DFT results

formula & space group & method & result \\
\hline
titanium gallium aluminum oxide Ti$_4$GaAlO$_2$ & P$\bar{6}$m2 & r2SCAN & imaginary dielectric function ε$_2$ (interband only) at 3 eV 11; imaginary dielectric function ε$_2$ (interband only) at 5 eV 11 \\
LaZrSb & P4/nmm & r2SCAN+rVV10 & imaginary dielectric function ε$_2$ (interband only) at 0.5 eV 22; imaginary dielectric function ε$_2$ (interband only) at 0.75 eV 25; imaginary dielectric function ε$_2$ (interband only) at 1 eV 23; imaginary dielectric function ε$_2$ (interband only) at 1.25 eV 22; imaginary dielectric function ε$_2$ (interband only) at 1.5 eV 15; imaginary dielectric function ε$_2$ (interband only) at 2 eV 13 \\
Ta-Ni-Ga compound Ta$_4$NiGa & I422 & r2SCAN & imaginary dielectric function ε$_2$ (interband only) at 3 eV 18; imaginary dielectric function ε$_2$ (interband only) at 5 eV 11 \\
CrLiAsO & Pmma & r2SCAN & imaginary dielectric function ε$_2$ (interband only) at 3 eV 9.1; imaginary dielectric function ε$_2$ (interband only) at 5 eV 7.2 \\
Li-Pb-Sn compound Li$_8$PbSn$_2$ & R$\bar{3}$m & r2SCAN & imaginary dielectric function ε$_2$ (interband only) at 3 eV 19; imaginary dielectric function ε$_2$ (interband only) at 5 eV 5.1 \\
Pt$_9$Si$_2$Sb & P4/mmm & r2SCAN & imaginary dielectric function ε$_2$ (interband only) at 3 eV 24; imaginary dielectric function ε$_2$ (interband only) at 5 eV 9.6 \\
Sc-Mo compound Sc$_3$Mo$_4$ & I4/mmm & r2SCAN & imaginary dielectric function ε$_2$ (interband only) at 3 eV 21; imaginary dielectric function ε$_2$ (interband only) at 5 eV 12 \\
La-Mn-Ir compound LaMn$_2$Ir$_3$ & P6/mmm & r2SCAN & imaginary dielectric function ε$_2$ (interband only) at 0.5 eV 70; imaginary dielectric function ε$_2$ (interband only) at 0.75 eV 51; imaginary dielectric function ε$_2$ (interband only) at 1 eV 50; imaginary dielectric function ε$_2$ (interband only) at 1.25 eV 42; imaginary dielectric function ε$_2$ (interband only) at 1.5 eV 36; imaginary dielectric function ε$_2$ (interband only) at 2 eV 27 \\
LaSc4Cu5 & P4/mmm & r2SCAN & imaginary dielectric function ε$_2$ (interband only) at 0.5 eV 107; imaginary dielectric function ε$_2$ (interband only) at 0.75 eV 44; imaginary dielectric function ε$_2$ (interband only) at 1 eV 23; imaginary dielectric function ε$_2$ (interband only) at 1.25 eV 11; imaginary dielectric function ε$_2$ (interband only) at 1.5 eV 8.8; imaginary dielectric function ε$_2$ (interband only) at 2 eV 8.3 \\
LaPtGe2 & Immm & r2SCAN & imaginary dielectric function ε$_2$ (interband only) at 3 eV 16; imaginary dielectric function ε$_2$ (interband only) at 5 eV 9.3 \\
Sn-Bi compound SnBi & Imm2 & r2SCAN+rVV10 & imaginary dielectric function ε$_2$ (interband only) at 3 eV 5.5; imaginary dielectric function ε$_2$ (interband only) at 5 eV 4.3 \\
strontium zinc aluminum germanide Sr$_3$ZnAl$_3$Ge$_2$ & P$\bar{6}$2m & r2SCAN & imaginary dielectric function ε$_2$ (interband only) at 3 eV 16; imaginary dielectric function ε$_2$ (interband only) at 5 eV 3.9 \\
Ca3Cu2Al9 & Immm & r2SCAN & imaginary dielectric function ε$_2$ (interband only) at 3 eV 17; imaginary dielectric function ε$_2$ (interband only) at 5 eV 5.0 \\
TaVW2 & F-43m & r2SCAN & imaginary dielectric function ε$_2$ (interband only) at 3 eV 20; imaginary dielectric function ε$_2$ (interband only) at 5 eV 19 \\
Sr-La-Mg-Ru compound SrLaMg$_2$Ru & P4/mmm & r2SCAN & imaginary dielectric function ε$_2$ (interband only) at 0.5 eV 59; imaginary dielectric function ε$_2$ (interband only) at 0.75 eV 26; imaginary dielectric function ε$_2$ (interband only) at 1 eV 15; imaginary dielectric function ε$_2$ (interband only) at 1.25 eV 9.5; imaginary dielectric function ε$_2$ (interband only) at 1.5 eV 7.3; imaginary dielectric function ε$_2$ (interband only) at 2 eV 8.2 \\
Fe-Rh-Zn compound Fe$_3$Rh$_4$Zn & Pmmm & r2SCAN & imaginary dielectric function ε$_2$ (interband only) at 0.5 eV 12; imaginary dielectric function ε$_2$ (interband only) at 0.75 eV 13; imaginary dielectric function ε$_2$ (interband only) at 1 eV 24; imaginary dielectric function ε$_2$ (interband only) at 1.25 eV 30; imaginary dielectric function ε$_2$ (interband only) at 1.5 eV 32; imaginary dielectric function ε$_2$ (interband only) at 2 eV 30 \\